First-principles data

formula & system & method & remark & result \\
\hline
reconstructed amorphous SiO$_2$ with F & one impact of a neutral 25 eV Xe atom, normally incident, aimed 0.56 Å from F at depth 1.4 Å and 0.92 Å from Si at depth 2.3 Å, substrate temperature 0 K, depths relative to the highest substrate atom, negative above it & r2SCAN molecular dynamics & the total energy wasn't well conserved; one trajectory, not a mean; a learned potential made the glass & potential energy change at 1.3 fs -0.03 eV; potential energy change at 11.6 fs 0.09 eV; potential energy change at 22.4 fs 1.24 eV; potential energy change at 33.9 fs 4.48 eV; potential energy change at 47.1 fs 4.79 eV; potential energy change at 63.3 fs 9.59 eV \\
monoclinic HfO$_2$ & tungsten–silicon defect pair (W$_{Hf}$–Si$_{Hf}$), overall spin moment 1 μB when the defect charge is +1, 2 μB when it is 0, metastable arrangement when it is 0 & HISS & such values missed their lab check & vertical optical emission energy, conduction band to defect, charge +1 before capture 1.05 eV; Franck-Condon photoionization energy for electron release from charge 0 3.18 eV \\